Crystal	Symmetry	Functional	E_form [eV atom⁻¹]
TiSi39C40	Pm, monoclinic	DFT-r2SCAN	-0.29
FeAsP	P212121, orthorhombic	DFT-r2SCAN	-0.26